DFT results

| crystal | space group | case | functional | result |
|---|---|---|---|---|
| CuBaSO | No. 47 | +1.5% [001] uniaxial strain, lateral dimensions fixed | PBEsol+DMFT | largest paramagnetic-state d-shell local moment at long times 0.010 Bohr magnetons; maximum short-time (τ = 0) d-shell moment 0.358 Bohr magnetons; quasi-particle mass in units of the bare band mass 1.001 |
| Cu5MgS5Se | No. 156 | under biaxial strain of -0.75% in the (0001) plane | PBEsol+DMFT | largest paramagnetic-state d-shell local moment at long times 0.037 Bohr magnetons; maximum short-time (τ = 0) d-shell moment 0.565 Bohr magnetons; quasi-particle mass in units of the bare band mass 1.036 |
| Cu4Ni3Ru | No. 115 | - | PBEsol+DMFT | largest paramagnetic-state d-shell local moment at long times 0.557 Bohr magnetons; maximum short-time (τ = 0) d-shell moment 1.558 Bohr magnetons; quasi-particle mass in units of the bare band mass 1.649 |
| MgGaFe6 | No. 123 | - | PBEsol+DMFT | largest paramagnetic-state d-shell local moment at long times 2.099 Bohr magnetons; maximum short-time (τ = 0) d-shell moment 2.463 Bohr magnetons |
| TiRhCoGa | I-4m2 | - | PBEsol+DMFT | largest paramagnetic-state d-shell local moment at long times 0.541 Bohr magnetons; maximum short-time (τ = 0) d-shell moment 1.547 Bohr magnetons; quasi-particle mass in units of the bare band mass 1.715 |
| Co2Pd3Ni3 | Pm | - | PBEsol+DMFT | largest paramagnetic-state d-shell local moment at long times 1.761 Bohr magnetons; maximum short-time (τ = 0) d-shell moment 1.937 Bohr magnetons |
| VK2I5Br | No. 107 | - | PBEsol+DMFT | largest paramagnetic-state d-shell local moment at long times 1.358 Bohr magnetons; maximum short-time (τ = 0) d-shell moment 1.971 Bohr magnetons; quasi-particle mass in units of the bare band mass 2.906 |
| Hf2Rh2Zn | Immm | on the lattice of Hf2Co2Zn | PBEsol+DMFT | largest paramagnetic-state d-shell local moment at long times 0.000 Bohr magnetons; maximum short-time (τ = 0) d-shell moment 1.176 Bohr magnetons; quasi-particle mass in units of the bare band mass 1.017 |
| AgPd4 | No. 166 | - | PBEsol+DMFT | largest paramagnetic-state d-shell local moment at long times 0.156 Bohr magnetons; maximum short-time (τ = 0) d-shell moment 0.745 Bohr magnetons; quasi-particle mass in units of the bare band mass 1.272 |
| Al2Ir2FeMnNb2 | No. 115 | +1.5% equibiaxial strain in (001), other strain components zero | PBEsol+DMFT | largest paramagnetic-state d-shell local moment at long times 1.123 Bohr magnetons; maximum short-time (τ = 0) d-shell moment 1.944 Bohr magnetons; quasi-particle mass in units of the bare band mass 2.687 |
| NiMn7 | No. 47 | under biaxial strain of +1.5% in the (001) plane | PBEsol+DMFT | largest paramagnetic-state d-shell local moment at long times 0.926 Bohr magnetons; maximum short-time (τ = 0) d-shell moment 2.259 Bohr magnetons; quasi-particle mass in units of the bare band mass 2.024 |
| ordered Ta0.25Nb0.75Au2 | No. 71 | - | PBEsol+DMFT | largest paramagnetic-state d-shell local moment at long times 0.103 Bohr magnetons; maximum short-time (τ = 0) d-shell moment 1.772 Bohr magnetons; quasi-particle mass in units of the bare band mass 1.097 |
| Sr3Sc2Cr2As2O5 | I4/mmm | on the lattice of Ba3Sc2Cr2As2O5 | PBEsol+DMFT | largest paramagnetic-state d-shell local moment at long times 3.673 Bohr magnetons; maximum short-time (τ = 0) d-shell moment 3.903 Bohr magnetons |
| Rh2TaMg | No. 123 | - | PBEsol+DMFT | largest paramagnetic-state d-shell local moment at long times 0.071 Bohr magnetons; maximum short-time (τ = 0) d-shell moment 1.161 Bohr magnetons; quasi-particle mass in units of the bare band mass 1.063 |
| ordered MnAl1.5Ga1.5 | No. 21 | - | PBEsol+DMFT | largest paramagnetic-state d-shell local moment at long times 1.813 Bohr magnetons; maximum short-time (τ = 0) d-shell moment 2.488 Bohr magnetons |
| FeCN2 | No. 187 | - | PBEsol+DMFT | largest paramagnetic-state d-shell local moment at long times 3.690 Bohr magnetons; maximum short-time (τ = 0) d-shell moment 3.738 Bohr magnetons |
| CdMnGe | P4/nmm | on the lattice of CdMnSi | PBEsol+DMFT | largest paramagnetic-state d-shell local moment at long times 2.394 Bohr magnetons; maximum short-time (τ = 0) d-shell moment 2.881 Bohr magnetons |
| TiNiO3 | No. 62 | - | PBEsol+DMFT | largest paramagnetic-state d-shell local moment at long times 1.886 Bohr magnetons; maximum short-time (τ = 0) d-shell moment 1.919 Bohr magnetons |
| MoN | No. 194 | - | PBEsol+DMFT | largest paramagnetic-state d-shell local moment at long times 0.052 Bohr magnetons; maximum short-time (τ = 0) d-shell moment 1.669 Bohr magnetons; quasi-particle mass in units of the bare band mass 1.114 |
| Ni3Se2 | No. 63 | - | PBEsol+DMFT | largest paramagnetic-state d-shell local moment at long times 0.184 Bohr magnetons; maximum short-time (τ = 0) d-shell moment 1.027 Bohr magnetons; quasi-particle mass in units of the bare band mass 1.629 |
| Sc6Ru4FeCo | P4/mmm | +1% uniaxial strain along [100] | PBEsol+DMFT | largest paramagnetic-state d-shell local moment at long times 1.187 Bohr magnetons; maximum short-time (τ = 0) d-shell moment 1.978 Bohr magnetons; quasi-particle mass in units of the bare band mass 1.740 |
| Ta3TiB4 | No. 25 | - | PBEsol+DMFT | largest paramagnetic-state d-shell local moment at long times 0.040 Bohr magnetons; maximum short-time (τ = 0) d-shell moment 1.559 Bohr magnetons; quasi-particle mass in units of the bare band mass 1.027 |
| ZnFe2Si | No. 123 | +4.5% [001] uniaxial strain, lateral dimensions fixed | PBEsol+DMFT | largest paramagnetic-state d-shell local moment at long times 0.620 Bohr magnetons; maximum short-time (τ = 0) d-shell moment 1.751 Bohr magnetons; quasi-particle mass in units of the bare band mass 1.770 |
| MnNbTa | No. 74 | - | PBEsol+DMFT | largest paramagnetic-state d-shell local moment at long times 0.684 Bohr magnetons; maximum short-time (τ = 0) d-shell moment 2.098 Bohr magnetons; quasi-particle mass in units of the bare band mass 1.523 |